First-principles data

crystal & space group & functional & volume per atom [Å^3/atom] \\
\hline
Ca$_8$Cr$_3$IrV$_4$O$_{24}$ & P$\bar{1}$ & r2SCAN+U & 10.7 \\
CdI2-type titanium dichloride & - & r2SCAN+rVV10 & 21.7 \\
AsCl2F & Pnma & HSE06+D3 & 24.6 \\
RhIrWO$_6$ (rhodium iridium tungsten oxide) & P321 & r2SCAN+U & 10.7 \\
Nb$_2$CH & P3m1 & DFT (r2SCAN) & 11.2 \\
Pd2HfS6 & P-3m1 & r2SCAN+rVV10 & 19.6 \\
Ba$_3$NiC$_6$ (barium nickel carbide) & P6$_3$/m & DFT (r2SCAN) & 23.0 \\
Zr$_4$B$_6$Se & P$\bar{6}$m2 & DFT (r2SCAN) & 11.8 \\
Ga$_2$As$_2$H$_2$ICl & R3m & HSE06+D3 & 22.3 \\
Cu$_2$Pt$_4$SiB$_2$S$_{10}$ & P222$_1$ & DFT (r2SCAN) & 17.0 \\
divanadium hydride & C222 & DFT (PBEsol) & 9.5 \\
RbBaSb & F-43m & DFT (r2SCAN) & 44.7 \\
CsK$_3$O (cesium potassium oxide) & Pnma & DFT (r2SCAN) & 51.0 \\
BiScCl6 & P-31c & DFT (r2SCAN) & 30.6 \\
CaCo$_2$O$_4$ (calcium cobalt oxide) & P2/m & DFT (r2SCAN) & 10.6 \\
intermetallic Cu$_4$Hg$_2$Zn & R$\bar{3}$ & DFT (r2SCAN) & 14.7 \\
MgZn$_7$Pd$_2$O$_{10}$ (magnesium zinc palladium oxide) & P$\bar{4}$m2 & DFT (r2SCAN) & 12.0 \\
SrCa2PbSe4 & P4/mmm & DFT (r2SCAN) & 28.3 \\
MgGa3ZrN5 & R3m & DFT (r2SCAN) & 11.5 \\
Th$_4$P$_3$ (thorium phosphide) & Pm$\bar{3}$m & DFT (r2SCAN) & 27.8 \\
CuPt-ordered Ga$_2$AsP & - & DFT (r2SCAN) & 21.5 \\
K$_3$Ba$_4$Sb$_3$O & Cmcm & DFT (r2SCAN) & 38.4 \\
K11Bi5O12 & P1 & r2SCAN+rVV10 & 20.9 \\
AgCuAl$_2$Te$_4$ (silver copper aluminum telluride) & I$\bar{4}$ & r2SCAN+rVV10 & 28.6 \\
LaWB$_4$ (lanthanum tungsten boride) & Cmmm & DFT (r2SCAN) & 11.6 \\
Bi2GeSe4 & Cm & r2SCAN+D4 & 27.5 \\
HfSe (hafnium selenide) & P4/nmm & r2SCAN+D4 & 19.9 \\
GeW$_{18}$O$_{38}$ & P3 & r2SCAN+U & 10.9 \\
Rb$_2$Pb$_2$O$_3$ (rubidium lead oxide) & I2$_1$3 & hybrid DFT (HSE06) & 24.6 \\
CuAl$_3$SiAs$_4$Te & P1 & DFT (r2SCAN) & 23.0 \\
KTaWO$_6$ (potassium tantalum tungsten oxide) & P3 & r2SCANh & 15.6 \\
intermetallic TiW & C2/m & DFT (r2SCAN) & 16.4 \\